r2SCAN+rVV10//rev-vdW-DF2 gives an adlayer of C2H4 on Si-terminated IrSi(011) (axes b < a < c) (1.57 nm² cell) (remark: not checked against measurements) an integral adsorption energy per adsorbate at 0.6 nm⁻² (negative if bound) of -1.43 eV, an integral adsorption energy per adsorbate at 4.4 nm⁻² (negative if bound) of -1.54 eV and an integral adsorption energy per adsorbate at 5.1 nm⁻² (negative if bound) of -1.56 eV.
HSE06 (partly with r2SCAN force constants) + T-matrix and Boltzmann transport predicts that V_O in ZnInGaO4 in R3m (ordered model, O site with 1 Ga and 3 In neighbors, q = +2, defect density 1e20 cm⁻³, without phonon-carrier scattering) (remark: the same calculation in r2SCAN missed its lab check on dopants that give free carriers; the defect's scattering is probably a little low; the real, disordered material conducts heat much less well; a lower structure may have been missed; this charge state may not be the stable one) has an in-plane (⊥ c) lattice thermal conductivity at 300 K of 23.6 W m-1 K-1 and a κ_ph(300 K) along c of 17.1 W m-1 K-1.
r2SCAN gives S_{i} migration in diamond cubic Si (path: the lowest for long-range travel, charge 0) (remark: this method missed its lab check) an energy barrier to migration with the cell volume changed hydrostatically by -1.5% of 1.423 eV, an energy barrier to migration with the cell volume changed hydrostatically by +1.5% of 1.435 eV, a minimum hopping barrier among orientations at ε_biaxial = -2% in the (001) plane of 0.989 eV, a minimum hopping barrier among orientations at ε_biaxial = +2% in the (001) plane of 1.220 eV, an E_m under [110] uniaxial stress at -1% strain (most favourable orientation) of 1.372 eV and an E_m under [110] uniaxial stress at +1% strain (most favourable orientation) of 1.447 eV.
HSE06 on r2SCAN geometries gives GaN (P63mc) with Se on 2.08% of the N sites (9.2×10²⁰ cm⁻³) (periodic array of neutral dopants, at the undoped r2SCAN lattice, no spin-orbit coupling) (remark: not checked against measurements) a rigid-band Fermi level above the CBM of the pristine host at the same electron density of 1.159 eV and a N(E_F) of the undoped host with rigid bands filled to the same electron concentration of 1.6e+21 per eV per cm³.
LDA gives rutile-type TiO2 with 2 substitutional W and 1 vacancy, both on the Ti sublattice, per 8 formula units (most favorable arrangement found, cell and ions relaxed, space group C2/m, axes referred to ideal rutile, a ≤ b) (remark: not checked against measurements) a unit-cell dimension a of 4.603 angstrom, a cell length b of 4.603 angstrom, a unit-cell edge length c of 2.925 angstrom, a cell volume per formula unit of 30.98 Å3 and a maximum absolute deviation of the lattice angles α, β, γ from 90° of 0.5 degrees.
transition-state theory with Eckart tunneling on ωB97M-V//ωB97X-D3(BJ) gives the gas-phase reaction HfCpCl3 + Si(OH)(OSiH3)3 → HfCp(OH)Cl2 + SiCl(OSiH3)3 (second reactant: a molecular model of a lone silanol; surface modeled: silica) (remark: not checked against measurements; another of the model's groups binds in the highest saddle, which may lie too low) a log10 of the reaction efficiency k/k_coll at 100 °C in the high-pressure limit of -13.6, a log10 of the reaction efficiency k/k_coll at 200 °C in the high-pressure limit of -12.7, a log10 of the reaction efficiency k/k_coll at 300 °C in the high-pressure limit of -12.1 and a log10 of the reaction efficiency k/k_coll at 400 °C in the high-pressure limit of -11.6.
LAK on r2SCAN geometries gives magnesium-doped P6₃mc GaN with 1.39% substitution on the gallium sublattice (6.1×10²⁰ dopant atoms/cm³) (periodic dopants in charge state q = 0, undoped lattice parameters from r2SCAN, w/o SOC) (remark: the same calculation in HSE06 missed its lab check) a c-axis optical effective mass of the pure host with the Fermi level rigidly shifted to give the same hole density of 1.55 m_e and a rigid-band basal-plane (⊥ c) hole optical mass of the dopant-free host at the same carrier concentration of 1.46 m_e.
ωB97M(2)//PBE0-D3(BJ) predicts that the gas-phase reaction Mo(NEt2)4 → Mo(NHEt)(NEt2)3 + C2H4 (remark: not checked against measurements) has a reaction enthalpy at 298 K of 84.2 kJ/mol.
PBE0-D3(BJ)//ωB97X-D3(BJ) predicts that the gas-phase reaction CH3CH2SH + Si(NH2)(OSiH3)3 → NH3 + Si(OSiH3)3(SCH2CH3) (second reactant: a molecular model of an amino group on oxide; surface modeled: silicon oxynitride) (remark: not checked against measurements) has a H(TS) − H(separated reactants) at 298 K on the singlet (S = 0) surface of 85.5 kJ/mol.
rev-vdW-DF2 predicts that the band of the rock of CH3 bonded to Si (mixed with the antisymmetric Si-C stretch of CH3 bonded to Si; motion of the slab's own bonds; the 3rd highest in wavenumber of 3 such; 10 modes per cell) on OSiMe3/OH-terminated a-SiO2 (2.1 and 2.1 groups/nm², respectively) (cell area 1.5 nm²) (remark: not checked against measurements; one small patch, and a learned potential made the glass; less sure, as it couples to atoms that were held) has an out-of-plane IR intensity per cell of 15 km/mol.
harmonic transition-state theory on r2SCAN+rVV10//rev-vdW-DF2 predicts that the bond scission of adsorbed CH3CCH that gives CH3CC* and H* on copper (111) (remark: the same calculation in rev-vdW-DF2 missed its lab check on barriers) has a log10 of the forward rate coefficient in s⁻¹ at 200 °C of -2.0, a log10 of the forward rate coefficient in s⁻¹ at 300 °C of 0.9, a log10 of the forward rate coefficient in s⁻¹ at 400 °C of 3.0, a log10 of the reverse rate constant in s⁻¹ at 300 °C, per site at unit coverages of 3.1 and a log10 of the reaction probability per incident gas molecule at 300 °C of -0.6.
r2SCAN on r2SCAN+rVV10 geometries gives a surface Mo atom (bonded to 10 Mo, and to N of the adsorbate; 0.1 Å above the adsorbate-free surface's top heavy atom) beside intact adsorbed SiMe3(NEt2) on bare Mo(110) (coverage 0.89 per nm²) a ground-state Bader charge of Mo of 0.12 e and a Bader charge on Mo in the core-hole state, including the charge of the hole of -0.30 e.